Simulation summary

According to r²SCAN, monoclinic CaLaMgTaO6 (P21, no. 4) has a net spin moment of 0.0 μ_B/atom. According to BEEF-vdW, MnWO4 (Cm) has a net spin moment of 0.0 μ_B/atom. At the r2SCAN+D4 level, monoclinic bismuth zinc titanate (Bi2ZnTiO6) (Cm, no. 8) shows a net spin moment of 0.0 μ_B/atom. At the r²SCAN level, monoclinic Cs2Au2HgBi2 (C2/m, no. 12) shows a net spin moment of 0.0 μ_B/atom. At the r²SCAN level, Ti6Mn6Fe3Ga2Si (C2/m) shows a net spin moment of 0.8 μ_B/atom. According to r2SCAN+rVV10, monoclinic TiRuS3 (P21/m, no. 11) has a net spin moment of 0.0 μ_B/atom. At the r2SCAN+D4 level, rhombohedral ZnSbSe (R3m, no. 160) shows a net spin moment of 0.0 μ_B/atom. At the r²SCAN level, cubic cobalt pernitride (CoN2) (Pa-3, no. 205) shows a net spin moment of 0.0 μ_B/atom.